Compound, Case, Method, Remark, Atomic charge of Hf from Bader analysis [e], Total ligand charge from Bader analysis [e], Outward relaxation of the Hf atom [Å], Shortest bond length between the Hf atom and the surface [Å], Remaining back-bond count of the Hf atom to the surface
amorphous HfOF2, "top Hf atom (originally bonded to 6 F) carrying 2 py (py = pyridine), 1.39 nm² cell", r2SCAN+rVV10, a state may be metastable; one site of one small amorphous model, 2.82, 0.27, -0.17, 2.07, 6